rev-vdW-DF2//r2SCAN+rVV10 run on clean TiN(100), reaction C12H28NSi* + H2 → SiMe2(nOct)(NMe2) + H* at a full inhibitor layer of (dimethylamino)dimethyl(octyl)silane (bound by SiMe2(nOct)(NMe2) → SiC12H28N* + ½ H2; 1.1 per nm²), 1.78 nm² cell (remark: r2SCAN+rVV10 missed its lab check on layers' densities and losses; the reference surface relaxed to a lower form) finished: reaction energy from the separated reactants to the adsorbed products = -0.44 eV, energy of the separated products relative to the separated reactants = 1.45 eV, desorption energy of the gaseous by-product = 1.89 eV
rev-vdW-DF2//r2SCAN+rVV10 run on bare Ru(0001), tricarbonyl(trimethylenemethane)ruthenium adsorbed on a full inhibitor layer of p-toluidine (bound by toluidine → C7H8N* + ½ H2; 1.9 per nm²), 1.57 nm² cell (remark: not checked against measurements; it binds more strongly between the inhibitors) finished: adsorption energy of the intact molecule, negative when bound = -0.43 eV
transition-state theory on r2SCAN+rVV10 run on hydroxylated monoclinic HfO2(-111) slab with a terminal OH density of 2.3 nm⁻² and a bridging OH density of 2.3 nm⁻², reaction O-[C3H9Si]* + Ru(EtCp)2 → O-Ru(EtCp)* + [C3H9Si]EtCp (Ru(EtCp)2 = bis(ethylcyclopentadienyl)ruthenium) at a full inhibitor layer of (dimethylamino)trimethylsilane (bound by SiMe3(NMe2) + H* → SiC3H9* + C2H7N; 3.1 per nm²), 1.31 nm² cell, gas at 10 Pa (remark: not checked against measurements; crowded by its periodic images; from a constrained structure, not a true saddle; with estimated vibrations) finished: Arrhenius activation energy of the surface reaction starting from the adsorbed state at 250 °C = 5.91 eV, log10 of the forward prefactor in s⁻¹ at 250 °C, with the adsorbed state as the initial state = 13.2, lg(k/s⁻¹) for the reaction starting from the adsorbed state, 250 °C = -43.7
r2SCAN+rVV10 run on OCH3-functionalized α-cristobalite SiO2(101) (4.9 groups nm⁻²), reaction Mo(CO)6 → Mo(CO)5* + CO, 1.63 nm² cell finished: r(Mo–O) for the bond formed, product structure = 2.33 Å
rev-vdW-DF2//r2SCAN+rVV10 run on bare Cu(111) surface, tricarbonyl(trimethylenemethane)ruthenium adsorbed on a full inhibitor layer of octylphosphonic acid (bound by OctPO3H2 → PC8H18O3* + ½ H2; 5.4 per nm²), 1.48 nm² cell (remark: not checked against measurements) finished: adsorption energy of the intact molecule, negative when bound = -0.27 eV
r2SCAN+rVV10 run on clean TiC(100), reaction Ru(dmbd)(CO)3 → C9H9O3Ru* + H* (by C-H scission; Ru(dmbd)(CO)3 = tricarbonyl(2,3-dimethylbutadiene)ruthenium), 1.21 nm² cell finished: partial charge of the reacting C atom at the transition state from Bader analysis = -0.23 e, partial charge of the reacting H atom at the transition state from Bader analysis = 0.16 e
rev-vdW-DF2//r2SCAN+rVV10 run on bare W(110) surface, reaction Al(iBu)3 → Al(iBu)2* + iBu* (Al(iBu)3 = triisobutylaluminium) at a full inhibitor layer of (dimethylamino)trimethylsilane (bound by SiMe3(NMe2) → SiC5H14N* + ½ H2; 2.0 per nm²), less one molecule per cell,, 1.48 nm² cell (remark: not checked against measurements; from a constrained structure, not a true saddle) finished: energy of the transition state with respect to the separated reactants = -1.65 eV, inhibitor-induced shift in transition-state energy (inhibited minus uninhibited surface, each at its best site) = 0.94 eV
transition-state theory on ωB97M-V//r2SCAN+rVV10 run on amorphous Al2O3 with 7.2 OH/nm², reaction C10H23OSi* + H2 → C10H24OSi + H* at a full inhibitor layer of (dimethylamino)dimethyl(octyl)silane (bound by SiMe2(nOct)(NMe2) + H* → SiC10H23* + C2H7N; 2.7 per nm²), 1.11 nm² cell, gas at 10 Pa (remark: r2SCAN+rVV10 missed its lab check on layers' densities and losses; one patch of a glass that a learned potential made; the slab has a lower form) finished: −kB d ln k_des/d(1/T) of the gaseous product at 250 °C = 1.19 eV, 250 °C desorption rate constant of the gaseous product, as log10(k/s⁻¹) = 9.5
transition-state theory on r2SCAN+rVV10 run on clean TiSi2(001) with the C54 structure, reaction MoCl5 → MoCl4* + Cl* at a full inhibitor layer of bis(dimethylamino)dimethylsilane (bound by SiMe2(NMe2)2 → SiC4H12N* + C2H6N*; 1.3 per nm²), 1.57 nm² cell, gas at 10 Pa (remark: not checked against measurements; from a constrained structure, not a true saddle; the inhibitors move aside, over an unknown barrier; the slab has a lower form; with estimated vibrations) finished: Arrhenius activation energy of the surface reaction starting from the adsorbed state at 400 °C = 0.26 eV, log10 of the forward prefactor in s⁻¹ at 400 °C, with the adsorbed state as the initial state = 13.2, lg(k/s⁻¹) for the reaction starting from the adsorbed state, 400 °C = 11.2, log10 of the forward turnover frequency in s⁻¹ at 400 °C, neglecting the reverse reaction = 4.1
optB88-vdW//r2SCAN+rVV10 run on bare Mo(110) surface, reaction Si(OH)(OtBu)3 → Si(OH)(OtBu)2* + OtBu* (Si(OH)(OtBu)3 = tris(tert-butoxy)(hydroxy)silane) at a full inhibitor layer of (dimethylamino)trimethylsilane (bound by SiMe3(NMe2) → SiC5H14N* + ½ H2; 2.0 per nm²), 1.54 nm² cell (remark: not checked against measurements; a higher saddle may lie on the way; from a constrained structure, not a true saddle; the inhibitors move aside, over an unknown barrier) finished: energy of the transition state with respect to the separated reactants = 2.68 eV, energy barrier with respect to the adsorbed state = 3.67 eV, inhibitor-induced shift in transition-state energy (inhibited minus uninhibited surface, each at its best site) = 4.19 eV
transition-state theory on rev-vdW-DF2//r2SCAN+rVV10 run on OH-terminated disordered RuO2 layer on Ru(0001) at 3.8 OH/nm², modelling native ruthenium oxide, reaction [C4H9S]* + MoCl5 → Cl* + [C4H9S]MoCl4 at a full inhibitor layer of butanethiol (bound by BuSH + OH* → C4H9S* + H2O; 3.8 per nm²), 1.57 nm² cell, gas at 10 Pa (remark: not checked against measurements; an unconfirmed saddle; its electronic state is in doubt; one patch of a glass that a learned potential made; the adsorbed precursor is ionized, so this holds only at about one per cell; with estimated vibrations) finished: log₁₀ of the net reaction rate per surface site (s⁻¹) at 250 °C, side reactions ignored = 3.1, log₁₀ of the net reaction rate per surface site (s⁻¹) at 400 °C, side reactions ignored = 3.0, log₁₀ of the net reaction rate per surface site (s⁻¹) at 550 °C, side reactions ignored = 2.2
transition-state theory on ωB97M-V//r2SCAN+rVV10 run on amorphous MoO3 with 4.1 OH per nm² (a model of molybdenum's native oxide), reaction [C2H5O]* + HfCl4 → Cl* + [C2H5O]HfCl3 at a full inhibitor layer of ethanol (bound by EtOH + OH* → C2H5O* + H2O; 3.4 per nm²), less one molecule per cell,, 1.46 nm² cell, gas at 10 Pa (remark: not checked against measurements; in the adsorbed product the ligand only bridges to the surface; one patch of a glass that a learned potential made; other bonds change too; with estimated vibrations) finished: −kB d ln k_des/d(1/T) of the gaseous product at 250 °C = 2.00 eV, 250 °C desorption rate constant of the gaseous product, as log10(k/s⁻¹) = 0.3